## AlSe [C2/m]
r2SCAN+rVV10 results
mean electron mass: 0.48 m_e

## Pb$_{2}$BO$_{3}$F [P6$_{3}$/m]
DFT (r2SCAN) results
mean electron mass: 0.69 m_e

## BaSrZnWO6 [F-43m]
DFT (r2SCAN) results
mean electron mass: 1.70 m_e

## CuBa$_{2}$O$_{2}$I$_{2}$ [I4/mmm]
r2SCAN+rVV10 results
mean electron mass: 0.99 m_e

## CoCs$_{2}$S$_{2}$ [Ibam]
r2SCAN+rVV10 results
mean electron mass: 4.50 m_e

## FeMnRb$_{2}$H$_{6}$ [P$\bar{3}$m1]
DFT (r2SCAN) results
mean electron mass: 1.10 m_e

## V$_{5}$CrO$_{12}$ [C2]
r2SCAN+U results
mean electron mass: 1.60 m_e

## CsSbP$_{2}$O$_{8}$ [P$\bar{3}$]
DFT (r2SCAN) results
mean electron mass: 1.20 m_e

## langbeinite-type Rb$_{2}$Cd$_{2}$S$_{3}$O$_{12}$
DFT (r2SCAN) results
mean electron mass: 0.53 m_e

## Ba3ThSe5S2 [Imm2]
r2SCAN+rVV10 results
mean electron mass: 0.76 m_e

## BaSr(SeO4)2 [R-3, #148]
DFT (r2SCAN) results
mean electron mass: 0.57 m_e

## BaNiCr2O8 [R-3]
r2SCAN+U results
mean electron mass: 8.80 m_e